Calculated properties

HSE06 on r2SCAN geometries gives an In atom (bonded to 5 O; 3.82 Å from the defect) at an O vacancy (charge +2; the missing O was bonded to 2 In and 1 Ga; nearest metals In at 1.9 Å, In at 2.5 Å, Ga at 2.7 Å, Ga at 3.4 Å and In at 3.8 Å) in amorphous InGaZnO4 of low density (4.75 g/cm³) (remark: such values missed their lab check, which had only other elements; a learned potential made the glass) a quadrupole coupling C_Q of ¹¹⁵In of 77 MHz.
HSE06 on r2SCAN geometries predicts that an In atom (bonded to 6 O; to 7 O without the defect; 3.52 Å from the defect) at an O vacancy (charge +2; the missing O was bonded to 3 In; nearest metals In at 2.1 Å, In at 2.5 Å, In at 3.3 Å, In at 3.4 Å and In at 3.5 Å) in amorphous In2O3 (remark: such values missed their lab check, which had only other elements; a learned potential made the glass; includes a lasting rearrangement of the glass) has a quadrupole coupling C_Q of ¹¹⁵In of -160 MHz.